Simulation summary

Al<sub>7</sub>Ga<sub>8</sub>Ge<sub>2</sub>SiAs<sub>14</sub> in Fmm2, (100) face / RPBE (remark: on the Ga2Al2GeAs3 side of (100), N next to Al, H to Ge) / barrier to splitting adsorbed NH3 in RPBE: 1.02 eV / transition-state energy for splitting NH3 in RPBE: -0.06 eV / energy of NH3's fragments side by side in RPBE: -0.43 eV